Computed values

| Compound | Space group | System | Theory | Remark | Result |
|---|---|---|---|---|---|
| (11-20)-oriented CrMo3C2N2 surface | P-3m1 | 7.1 Å film | DFT (PBEsol) | doubtful | average nearest-neighbor distance ⟨d_NN⟩ 2.027 Å; vertical distance between the film's topmost and bottommost nuclei 5.510 Å; shortest interatomic distance d_min 1.899 Å |
| nickel monosilicide | Pmmn | - | vdW-DF-cx | - | density of states within about 0.2 eV of the Fermi energy 0.273 states/eV per atom; average Fermi velocity 5.872 10⁵ m/s |